When atomic oxygen on a +0.5% strained Sr(111) surface is calculated with PET-MAD (a learned potential), the O adsorption energy at 1/4 ML is -6.63 eV, the O adsorption energy from 1/4 to 1/2 ML is -6.37 eV, the O adsorption energy from 1/2 to 1 ML is -5.95 eV and the upright O vibration at 1/4 ML is 233 cm⁻¹.
We ran BEEF-vdW (Quantum ESPRESSO) on an O adlayer on a monolayer Os film atop Ir on the Ag(111) substrate and found that its O adsorption energy at 1/4 ML is -3.51 eV, its O adsorption energy from 1/4 to 1/2 ML is -2.97 eV, its O adsorption energy from 1/2 to 1 ML is -2.27 eV, its change in work function at 1/4 ML is 0.01 eV and its upright O vibration at 1/4 ML is 572 cm⁻¹.